First-principles data

## monoclinic ZrO<sub>2</sub> in P2<sub>1</sub>/c, point defect V<sub>O</sub>, 3-fold Zr-coordinated O site, mean distance 2.09 Å, total magnetic moment 0 μB for q = +2 and 1 μB for q = +1
HISS + one-dimensional multiphonon theory with HSE06 coupling results
remark: from an extrapolated curve; near or past the s-wave limit, so it only shows fast capture; such values missed their lab check badly, and real capture can be far faster
direct NMP electron capture cross section, 300 K, charge state +2: 7.3e-15 cm²

## Si, Ag<sub>Si</sub>-H<sub>i</sub> pair, overall spin moment 1 μB when the defect charge is +1, 2 μB when it is 0
HSE06 + one-dimensional multiphonon theory results
remark: the spin is unsure; from an extrapolated curve; such values missed their lab check badly, and real capture can be far faster
direct non-radiative multiphonon capture cross-section for holes at 300 K, defect initially in charge state 0: 1.4e-14 cm²
direct non-radiative multiphonon capture cross-section for holes at 150 K, defect initially in charge state 0: 1.3e-14 cm²
direct non-radiative multiphonon capture cross-section for holes at 450 K, defect initially in charge state 0: 1.3e-14 cm²
nonradiative hole capture coefficient at 300 K, direct multiphonon emission, for a centre initially in charge state 0: 2.2e-07 cm³/s
local Arrhenius activation energy of the cross-section for capturing a hole at charge 0, near 300 K: 0.00 eV

## 4H-SiC in P63mc, Cl on C's site next to a vacancy of C, on the quasi-cubic site of C and the quasi-cubic site of C, net spin 0 μB at charge +3 and 1 μB at charge +2, in a metastable form at charge +3
HISS + one-dimensional multiphonon theory with HSE06 coupling results
remark: from an extrapolated curve; other routes probably dominate; such values missed their lab check badly, and real capture can be far faster
direct NMP electron capture cross section, 300 K, charge state +3: 4.2e-23 cm²

## InGaZnO<sub>4</sub> in P2/m, H<sub>i</sub>-O<sub>i</sub> pair, ordered-cation model, N↑ − N↓ equivalent to 1 μB at q = +2 and 0 μB at q = +1, q = +1 not in its lowest-energy configuration but a metastable one
HSE06 + one-dimensional multiphonon theory results
remark: the pair isn't bound at some charges; one vibration describes it poorly; other routes probably dominate; such values missed their lab check badly, and real capture can be far faster
direct NMP electron capture cross section, 300 K, charge state +2: 1e-20 cm²
direct NMP electron capture cross section, 150 K, charge state +2: 7.1e-21 cm²
direct NMP electron capture cross section, 450 K, charge state +2: 2.3e-20 cm²
electron trapping coefficient at 300 K via direct multiphonon emission, trap charge state +2 prior to capture: 2.3e-13 cm³/s
E<sub>a</sub> of the electron capture cross section around 300 K, defect initially in charge state +2: 0.04 eV

## monoclinic HfO<sub>2</sub> in P2<sub>1</sub>/c, point defect S<sub>O</sub>, 3-fold Hf-coordinated O site, mean distance 2.08 Å, total magnetic moment 0 μB for q = +8 and 1 μB for q = +7
HSE06 + one-dimensional multiphonon theory results
remark: it has rearranged away from the named sites; the same atoms are lower as another defect; one charge is never the lowest (negative U); an unsure charge correction; the carrier changes its orbital on the way; one vibration describes it poorly; from an extrapolated curve; near or past the s-wave limit, so it only shows fast capture; such values missed their lab check badly, and real capture can be far faster
direct NMP electron capture cross section, 300 K, charge state +8: 4.7e-13 cm²
direct NMP electron capture cross section, 150 K, charge state +8: 9.6e-13 cm²
direct NMP electron capture cross section, 450 K, charge state +8: 2.9e-13 cm²
electron trapping coefficient at 300 K via direct multiphonon emission, trap charge state +8 prior to capture: 4.4e-06 cm³/s
E<sub>a</sub> of the electron capture cross section around 300 K, defect initially in charge state +8: -0.03 eV

## beta-Ga<sub>2</sub>O<sub>3</sub> in C2/m, point defect Te<sub>O</sub>, 3-fold Ga-coordinated O site, mean distance 1.91 Å, total magnetic moment 1 μB for q = +5 and 0 μB for q = +4
HSE06 + one-dimensional multiphonon theory results
remark: it has rearranged away from the named sites; one charge is never the lowest (negative U); the same atoms are lower as another defect; an unsure charge correction; from an extrapolated curve; other routes probably dominate; such values missed their lab check badly, and real capture can be far faster
direct NMP electron capture cross section, 300 K, charge state +5: 3.5e-22 cm²
direct NMP electron capture cross section, 150 K, charge state +5: 1.9e-23 cm²
direct NMP electron capture cross section, 450 K, charge state +5: 5.3e-21 cm²
electron trapping coefficient at 300 K via direct multiphonon emission, trap charge state +5 prior to capture: 7.9e-15 cm³/s
E<sub>a</sub> of the electron capture cross section around 300 K, defect initially in charge state +5: 0.15 eV

## rutile (TiO<sub>2</sub>), point defect Ag<sub>Ti</sub>, overall spin moment 0 μB when the defect charge is +1, 1 μB when it is 0
HISS + one-dimensional multiphonon theory with HSE06 coupling results
remark: the same atoms are lower as another defect; depends on the cell's size; the host also self-traps holes; other routes probably dominate; such values missed their lab check badly, and real capture can be far faster
direct non-radiative multiphonon capture cross-section for holes at 300 K, defect initially in charge state 0: 2.7e-18 cm²

## zinc blende Si<sub>0.5</sub>Ge<sub>0.5</sub> in F-43m, V<sub>Ge</sub>-F<sub>i</sub> pair, chemically ordered alloy, total spin moment of 2 μ_B in the -1 charge state and 1 μ_B in the -2 charge state
r2SCAN + one-dimensional multiphonon theory with HSE06 coupling results
remark: the spin is unsure; one charge would lose its carrier to a band; such values missed their lab check badly, and real capture can be far faster
direct NMP electron capture cross section, 300 K, charge state -1: 3.8e-18 cm²

## Ge, point defect Mn<sub>i</sub>, overall spin moment 5 μB when the defect charge is +2, 4 μB when it is +1
HISS + one-dimensional multiphonon theory with HSE06 coupling results
remark: from an extrapolated curve; other routes probably dominate; such values missed their lab check badly, and real capture can be far faster
direct NMP electron capture cross section, 300 K, charge state +2: 6.3e-19 cm²

## α-quartz SiO2 in P3221, B on Si's site next to interstitial H, net spin 1 μB at charge -1 and 0 μB at charge -2
DD-r2SCAN + one-dimensional multiphonon theory with HSE06 coupling results
remark: one charge is never the lowest (negative U); it has rearranged away from the named sites; the pair isn't bound at some charges; one vibration describes it poorly; the repulsion is overstated; depends on where the coupling is taken; such values missed their lab check badly, and real capture can be far faster
direct NMP electron capture cross section, 300 K, charge state -1: 6.5e-18 cm²

## sapphire (Al<sub>2</sub>O<sub>3</sub>), point defect Co<sub>i</sub>, overall spin moment 2 μB when the defect charge is +1, 1 μB when it is 0
HISS + one-dimensional multiphonon theory with HSE06 coupling results
remark: one charge is never the lowest (negative U); a lower electronic state was found; other routes probably dominate; such values missed their lab check badly, and real capture can be far faster
direct NMP electron capture cross section, 300 K, charge state +1: 4.3e-21 cm²

## hafnon (HfSiO<sub>4</sub>), point defect H<sub>i</sub>, overall spin moment 1 μB when the defect charge is 0, 0 μB when it is -1
HISS + one-dimensional multiphonon theory with HSE06 coupling results
remark: one charge is never the lowest (negative U); one vibration describes it poorly; such values missed their lab check badly, and real capture can be far faster
direct NMP electron capture cross section, 300 K, charge state 0: 5.4e-16 cm²

## beta-Si<sub>3</sub>N<sub>4</sub>, point defect N<sub>Si</sub>, overall spin moment 1 μB when the defect charge is -2, 0 μB when it is -3
HISS + one-dimensional multiphonon theory with HSE06 coupling results
remark: from an extrapolated curve; other routes probably dominate; depends on where the coupling is taken; such values missed their lab check badly, and real capture can be far faster
direct non-radiative multiphonon capture cross-section for holes at 300 K, defect initially in charge state -3: 3e-19 cm²

## wurtzite GaN in P63mc, Si on N's site, net spin 1 μB at charge +4 and 0 μB at charge +3, in a metastable form at charge +4
HSE06 + one-dimensional multiphonon theory results
remark: it has rearranged away from the named sites; one charge is never the lowest (negative U); the same atoms are lower as another defect; an unsure charge correction; the repulsion is overstated; such values missed their lab check badly, and real capture can be far faster
direct non-radiative multiphonon capture cross-section for holes at 300 K, defect initially in charge state +3: 8.8e-21 cm²
direct non-radiative multiphonon capture cross-section for holes at 150 K, defect initially in charge state +3: 1.8e-22 cm²
direct non-radiative multiphonon capture cross-section for holes at 450 K, defect initially in charge state +3: 5.1e-20 cm²
nonradiative hole capture coefficient at 300 K, direct multiphonon emission, for a centre initially in charge state +3: 8.9e-14 cm³/s
local Arrhenius activation energy of the cross-section for capturing a hole at charge +3, near 300 K: 0.12 eV

## wurtzite AlN in P63mc, interstitial C, net spin 1 μB at charge +1 and 2 μB at charge 0
HSE06 + one-dimensional multiphonon theory results
remark: the spin is unsure; from an extrapolated curve; depends on where the coupling is taken; such values missed their lab check badly, and real capture can be far faster
direct non-radiative multiphonon capture cross-section for holes at 300 K, defect initially in charge state 0: 1.8e-21 cm²
direct non-radiative multiphonon capture cross-section for holes at 150 K, defect initially in charge state 0: 1.1e-21 cm²
direct non-radiative multiphonon capture cross-section for holes at 450 K, defect initially in charge state 0: 5.1e-21 cm²
nonradiative hole capture coefficient at 300 K, direct multiphonon emission, for a centre initially in charge state 0: 1.7e-14 cm³/s
local Arrhenius activation energy of the cross-section for capturing a hole at charge 0, near 300 K: 0.05 eV